{"formula": "beta-gallium(III) oxide", "sg": "C2/m", "case": "Li at the Ga position, lowest-energy configuration for each charge state", "xc": "DFT (r2SCAN)", "remark": "not checked against measurements", "relaxation volume at charge -2, Fermi level at the top of the valence band [Å^3]": 3.3, "relaxation volume for q = -2, EF at the CBM [Å^3]": -11.1, "strain derivative of the defect formation energy, dE_f/dε, for biaxial tension in the (001) plane, q = -2, EF at the VBM [meV/%]": -51, "rate of change of formation energy with axial tensile strain, stress applied along [100] only, charge -2, electron chemical potential at the valence band maximum [meV/%]": -9}